Calculated properties

formula; case; functional; remark; IP_vert [eV]; adiabatic ionization energy [eV]; vertical electron affinity [eV]; AEA [eV]; VDE of the anion [eV]
gaseous ScOCl; name: chlorooxoscandium; CCSD(T)//ωB97X-D3(BJ); not checked against measurements; 10.40; 9.78; 1.29; 1.41; 1.45
gaseous BiF4; name: bismuth tetrafluoride; PBE0-D3(BJ)//ωB97X-D3(BJ); not checked against measurements; 11.76; 11.40; 4.42; 5.14; 5.61